Calculated properties

Crystal & Space group & System & Theory & Remark & Result & experimental value \\
\hline
Gd12Mg3Al10Si6O48 & P1 & - & DFT (r2SCAN) & - & mean atomic volume 11 A^3/atom & - \\
triclinic KIn$_3$Cr$_2$VCl$_{12}$ & P1 & - & DFT (r2SCAN) & - & ΔE$_f$ -1.4 eV/atom & - \\
Ir2Be2Zn & I4/mmm & (110) surface & DFT (r2SCAN) & on (110), next to Ir & r2SCAN CH$_4$(g) dissociative chemisorption barrier 0.44 eV; E$_a$(CH$_4$* dissociation, r2SCAN) 0.54 eV; CH$_4$ dissociation TS energy (r2SCAN) 0.44 eV & - \\
orthorhombic TiGe$_2$O$_6$ & Pbcn & - & hybrid DFT (HSE06) & - & calculated energy gap 4.2 eV & - \\
TaBO4 & I41/a & - & DD-RSH-CAM with spin-orbit coupling & - & calculated DD-RSH-CAM direct–fundamental gap difference E$_g$,dir − E$_g$ 0.18 eV & - \\
CsGe & P-43n & (100) surface & DFT (r2SCAN) & - & γ$_{surf}$ 0.2 J/m² & - \\
tetragonal intermetallic La$_2$Au$_2$In (211) & P4/mbm & - & r²SCAN+rVV10 & - & vacuum work function 3.2 eV & - \\
B1 CaO & - & - & DFT (r2SCAN) & - & optical dielectric constant calculated with r2SCAN 3.52 & electronic permittivity 3.28 (square of refractive index) \\